Formula & Space group & System & Theory & Mean atomic volume [Å³ per atom] \\
\hline
CS2 & Pbcn & at 2 GPa & vdW-DF3-opt1 & 20.9 \\
GeC & P3m1 & at 20 GPa & GGA-PBEsol & 11.0 \\